First-principles data

According to DFT-HSE06, tolovkite (IrSbS) has a calculated band gap of 2.2 eV.
According to r²SCAN+rVV10, NaAgI2 [P4/mmm] has a bulk modulus B_0 of 30 GPa.
At the AMSET without the carriers' screening of phonons (r²SCAN's bands fitted to HSE06's, with spin-orbit coupling) level, Ba4Zn4Sn19 [I-43m] (temperature: 600, bands: hse06, carriers: holes, doping: 19) shows a hole mobility at 600 K (AMSET) of 15 cm²/(V s), a hole mobility μ_h at 600 K along the second-highest-mobility axis (AMSET) of 15 cm²/(V s), a relative contribution of polar optical phonons to hole scattering in the pure crystal at 600 K of 82 %, an intrinsic hole–polar-phonon scattering rate at 600 K of 77.8 per ps, a hole drift mobility μ computed using AMSET at a carrier density of 10¹⁹ cm⁻³ and 600 K of 14 cm²/(V s) and a σ (p = 10¹⁹ cm⁻³, 600 K, AMSET) of 54 S/cm.
At the DFT-r2SCAN level, perovskite lanthanum indium oxide (121) shows a γ_surf of 1.2 J/m2.